the reactant complex of the gas-phase protolysis RhF6 + CH3SH → Rh(CH3S)F5 + HF (quartet) was studied in ωB97X-D3(BJ), where its scissile Rh–F bond distance equals 1.93 Å, its Mayer bond order of the reaction's scissile Rh–F bond equals 0.59, its scissile H–S bond distance equals 1.39 Å, its Mayer bond order of the reaction's scissile H–S bond equals 0.83, its Rh–S separation for the bond created by the reaction equals 3.60 Å and its Mayer bond order of the new Rh–S bond made by the reaction equals 0.02.